RPBE//rev-vdW-DF2 gives H<sub>2</sub>* dissociation to 2 H* on Ru(0001) pre-covered with 11.8 O atoms/nm² (simulation cell of 1.02 nm² in the surface plane) a reverse activation barrier from the separately adsorbed products of 0.45 eV and an apparent activation energy relative to the gas-phase reactant of 0.50 eV.
PBEsol on rescaled r2SCAN geometries gives a free-standing 1.18 nm thick (001) film of NbAs (I41md) (8 atomic layers, unlike faces with the top one Nb-terminated, with 8.3 H atoms/nm² adsorbed in an ordered layer on the top face, 300 K, current along the more conductive in-plane <100> axis) (remark: not checked against measurements; functionals differ widely on its moments) a G<sub>ball</sub>/W of 7.58 G₀/nm, a ballistic conductance per unit area of 0.503 ×10¹⁵ S/m², a ballistic conductance per area normalized to the bulk value of 9.25, a CRTA conductivity divided by the bulk value at identical τ of 6.16 and a ballistic conductance normalised by that of the bare film for the same transport direction of 1.23.
DD-PBE0 on HSE06 geometries predicts that P on Si's site next to interstitial H in beta-Si3N4 (P63/m) (charge -1, spin 1/2, about C1 symmetry, nucleus: Si with 4 N at 1.72 to 1.74 Å, 2.59 Å from the atom with the most spin) (remark: this charge is never the stable one; the isotropic part lacks core polarization) has a ²⁹Si a<sub>iso</sub> of -15.5 MHz and a ²⁹Si dipolar hyperfine coupling T (A∥ = a<sub>iso</sub> + 2T) of -1.61 MHz.
r2SCAN+rVV10 gives an adsorbed Mo4 cluster on an α-cristobalite SiO<sub>2</sub>(101) slab with areal densities of 2.4 nm⁻² for OSi(CH3)3 and 2.4 nm⁻² for OH (lowest-energy structure found, unreacted with the surface) (remark: this method missed its lab check; an atom lies within the surface; may include a change of the surface itself; rests on an intact structure that is metastable against reacting with the surface) an island binding energy per atom with respect to well-separated adatoms (> 0 if bound) of 1.98 eV and a detachment energy of one atom to an isolated adatom of 3.50 eV.
HSE06+rVV10 on r2SCAN+rVV10 geometries gives one Cr atom on free-standing monolayer 1H-MoSe2 with O in place of one Se of the upper face (remark: not checked against measurements; assumes that the spin changes freely) a permeation barrier through the sheet from the upper side, relative to the adsorption site where the atom lands of 2.24 eV and an energy barrier for penetration through the sheet from below, measured from the landing site of 2.03 eV.
optB88-vdW//PBE0-D3(BJ) predicts that the gas-phase reaction Al(N(CH3)2)F2 → Al(CH3NCH2)F + HF (remark: not checked against measurements) has a Δ<sub>r</sub>H(298 K) of 350.9 kJ mol⁻¹.
ωB97M-V//ωB97X-D3(BJ) predicts that removal of one neutral chlorine atom from SnCl<sub>2</sub>(NH<sub>3</sub>)⁺ in vacuum to leave SnCl(NH<sub>3</sub>)⁺ (remark: not checked against measurements) has a reaction energy for dissociation at 0 K of 1.57 eV.
LAK on r2SCAN geometries gives an O atom (bonded to 1 In and 3 Zn; 2.70 Å from the defect) at interstitial H (charge -1; as a hydroxyl; nearest metals In at 2.3 Å, Zn at 2.4 Å, Zn at 2.6 Å, In at 2.7 Å and Zn at 2.7 Å) in amorphous In-Zn oxide (In:Zn = 1:3) (remark: such values missed their lab check; a learned potential made the glass; it may ionize in a larger cell; metals trap two of the electrons, and in HSE06 such forms are almost never as stable as charge +1) a ¹⁷O quadrupolar coupling constant C_Q of -1.63 MHz.